Calculated properties

* Ba2LaCu2TaO8 [P4/mmm, tetragonal]: LAK density of states within about 0.4 eV of the Fermi level 0.129 states/eV per atom
* α-WC, neutral W monovacancy (VW), biaxial ε_∥ = -3% on (0001), 36 atoms/cell: PBE density of states within about 0.4 eV of the Fermi level 0.247 states/eV per atom
* CsBi2 [Fd-3m, cubic], substitutional Sb impurity at the Bi site (SbBi), doped with 25% antimony: PBE (remark: doubtful) density of states within about 0.4 eV of the Fermi level 0.589 states/eV per atom
* Al3Ni2 [R-3m, rhombohedral]: PBE density of states within about 0.4 eV of the Fermi level 0.695 states/eV per atom
* BaPbNb2O6 [P4/mmm], neutral Ba vacancy, 40-atom cell: PBE density of states within about 0.4 eV of the Fermi level 0.243 states/eV per atom
* TaNbMoCo9 [R3m, rhombohedral]: PBE density of states within about 0.4 eV of the Fermi level 0.957 states/eV per atom
* lonsdaleite-type Sn: LAK density of states within about 0.4 eV of the Fermi level 0.063 states/eV per atom
* V2NbC3 [P-3m1, trigonal], substitutional W impurity at the vanadium site (W(V)), doped with 25% tungsten: PBE density of states within about 0.4 eV of the Fermi level 0.491 states/eV per atom
* HfNi3 [P6_3/mmc, hexagonal], substitutional Sb impurity at the Hf site (SbHf), sublattice concentration 1/6: r2SCAN density of states within about 0.4 eV of the Fermi level 0.487 states/eV per atom
* IrSeTe [R3, rhombohedral]: PBE density of states within about 0.4 eV of the Fermi level 0.654 states/eV per atom
* PbGeCSi [R3m, rhombohedral], substitutional N impurity at the C site (NC), doped with 25% nitrogen: LDA density of states within about 0.4 eV of the Fermi level 0.154 states/eV per atom
* ordered Hf0.5Zr0.5N [P-3m1, trigonal], substitutional Ta impurity at the Hf site (TaHf) (site 1 of 2), doped with 16.7% tantalum: PBEsol density of states within about 0.4 eV of the Fermi level 0.329 states/eV per atom
* ordered Hf0.25Ti0.75N [C2/m, monoclinic], substitutional O impurity at the N site (ON) (next to 2 Hf and 4 Ti), doped with 25% oxygen: PBEsol density of states within about 0.4 eV of the Fermi level 0.393 states/eV per atom
* PdAu [R-3m, rhombohedral], substitutional Ag impurity at the Au site (AgAu), biaxial ε_∥ = +0.8% in (0001) ({111} in cubic indices), 25% Ag: vdW-DF-C09 (remark: doubtful) density of states within about 0.4 eV of the Fermi level 0.564 states/eV per atom
* PdNiSi2 [Pmm2, orthorhombic], substitutional C impurity at the Si site (CSi) (next to 2 Ni, 4 Pd and 4 Si), doped with 12.5% carbon: optB88-vdW density of states within about 0.4 eV of the Fermi level 0.319 states/eV per atom
* CaHfNi10 [P6/mmm, hexagonal], substitutional Cd impurity at the Ni site (CdNi) (site 1 of 3), doped with 10% cadmium: LAK density of states within about 0.4 eV of the Fermi level 0.794 states/eV per atom, spin polarisation near the Fermi level -48.75 %, largest spin moment on one atom 0.493 μB
* L12 Pd3Pt [Pm-3m, cubic]: rSCAN (remark: doubtful) density of states within about 0.4 eV of the Fermi level 1.532 states/eV per atom
* Zr2CN [P4/mmm, tetragonal], substitutional O impurity at the N site (ON), sublattice concentration 1/8: PBE density of states within about 0.4 eV of the Fermi level 0.261 states/eV per atom
* ZrTaCN [R3m, rhombohedral], neutral N monovacancy (VN), supercell of 28 atoms: PBE density of states within about 0.4 eV of the Fermi level 0.336 states/eV per atom
* Ta2Mo2CN3 [P3m1]: LDA density of states within about 0.4 eV of the Fermi level 0.383 states/eV per atom
* ScV2N2Br [P-6m2, hexagonal]: PBEsol density of states within about 0.4 eV of the Fermi level 0.773 states/eV per atom
* ordered Ga0.5Al0.5Ni [Fm-3m, cubic]: rVV10 density of states within about 0.4 eV of the Fermi level 0.463 states/eV per atom
* TiCoNiSi6 [P3m1, trigonal]: r2SCAN density of states within about 0.4 eV of the Fermi level 0.258 states/eV per atom
* SnPt2Se6 [C2/m, monoclinic], substitutional Cl impurity at the Se site (ClSe) (next to 3 Pt), sublattice concentration 1/18: vdW-DF-cx (remark: doubtful) density of states within about 0.4 eV of the Fermi level 0.187 states/eV per atom
* hcp Cu, ε_biaxial = -1.2%, strain plane (0001): PBEsol (remark: doubtful) density of states within about 0.4 eV of the Fermi level 0.315 states/eV per atom
* Ag5CuSn2 [Pmm2], Ge substituting for Sn (site 1 of 2), 25% Ge: r2SCAN (remark: doubtful) density of states within about 0.4 eV of the Fermi level 0.239 states/eV per atom
* Co3Ni4Cu [P3m1, trigonal], substitutional Pd impurity at the Ni site (PdNi) (site 4 of 4), doped with 25% palladium: PBE density of states within about 0.4 eV of the Fermi level 1.082 states/eV per atom, spin polarisation near the Fermi level -67.46 %, net spin moment of the cell 7.415 μB, largest spin moment on one atom 1.870 μB
* Nb2Cd3Sb3P [R3m, rhombohedral]: PBEsol density of states within about 0.4 eV of the Fermi level 0.625 states/eV per atom
* Ta2NbC3 [P-3m1, trigonal], substitutional Sn impurity at the Nb site (SnNb), sublattice concentration 1/4: r²SCAN+SOC density of states within about 0.4 eV of the Fermi level 0.322 states/eV per atom
* Ru2P [Fm-3m, cubic]: vdW-DF-cx density of states within about 0.4 eV of the Fermi level 1.122 states/eV per atom
* Nb3Rh [Pm-3n, cubic]: PBEsol density of states within about 0.4 eV of the Fermi level 0.903 states/eV per atom
* NiAgIn4 [I422, tetragonal]: PBE density of states within about 0.4 eV of the Fermi level 0.481 states/eV per atom, energy of mixing from AgIn2 and NiIn2 in the I4/mcm structure 47.20 meV/atom